{"formula": "bare Ru(0001) slab", "case": "inhibitor layer of 1-octanethiol (bound by OctSH → C8H17S* + ½ H2), A = 1.57 nm² per cell", "xc": "RPBE//r2SCAN+rVV10", "remark": "r2SCAN+rVV10 missed its lab check on layers' densities and losses", "saturation coverage (until sites run out or further molecules gain over 2.0 eV less than the first) [molecules per nm²]": 5.7}
{"formula": "AlMe2Cl adsorbed on Si(100)-(2×1), with one OH and one H on each dimer, and every OH on the same side of the row", "case": "associative (non-dissociative) adsorption at 0.85 nm⁻²", "xc": "r2SCAN+rVV10", "remark": "not checked against measurements", "adsorption energy (against half a free [AlMe2Cl]2 molecule) [eV]": -0.90}